DFT results

Compound  System  Functional  Remark  Infrared intensity I_⊥ (per cell, field perpendicular to the surface plane) [km/mol]
2×1-reconstructed (100) face of silicon with each row consisting of identically oriented NH2–Si–Si–H dimers  band of the symmetric N-H stretch of NH2 bonded to Si (4 modes per cell), 1.2 nm² supercell  r2SCAN+rVV10  not checked against measurements; this method's intensities are noisy on Si and Ge, and weak ones by twofold or more  8.4